DFT results

Q: What does DFT (PBEsol) give for GdRh3C (Pm-3m)?
A: The volume is 14 Å3/atom.

Task: estimate the PET-MAD-S 1.6 (machine-learned potential) result for Ga1 Hf4 Sn1 (Pbcm, No. 57) (periodic 2/2 multilayer).
Answer: bulk modulus 106 GPa

Task: estimate the HSE06 hybrid DFT result for Si1 Zn2 (Fm-3m, No. 225).
Answer: volume 17 Å3/atom

Task: estimate the HSE06 hybrid DFT result for Ge1 La2 Lu2 O1 Si1 (I4mm, No. 107) (periodic 1/1 multilayer).
Answer: heat of formation -1.5 eV atom⁻¹

Q: What does PET-OMAD-S (machine-learned potential) give for Cd1 Mg1 Se4 Zn2 (Pmm2, No. 25)?
A: The Voigt–Reuss–Hill shear modulus is 19.17 GPa, the VRH Young's modulus is 51.49 GPa, the νH is 0.343, the polycrystalline P-wave velocity is 4.043 km/s, the polycrystalline transverse sound velocity is 1.976 km/s and the Debye temperature derived from elastic moduli is 227.0 K.

Q: What does PET-OMAD-S (machine-learned potential) give for Cu2 In1 Sn1 (P-6m2, No. 187) (periodic 3/3 multilayer)?
A: The volume is 18 Å3/atom.

Q: What does RS-DDH give for Ba1 Hg1 O2 (R-3m, No. 166)?
A: The calculated band-gap energy is 4.8 eV.

Q: What does DFT (PBEsol) give for O4 Pd1 Pt1 Zn2 (R-3m, No. 166) (periodic 2/2 multilayer)?
A: The volume is 11 Å3/atom.